When a neutral copper vacancy defect (VCu) (next to 6 Au, 4 Cu and 2 Pt) in Au5 Cu6 Pt1 (space group Immm, #71) (36-atom cell, chemical potentials of the pure elements) is calculated with r²SCAN, the E_form is 0.73 eV.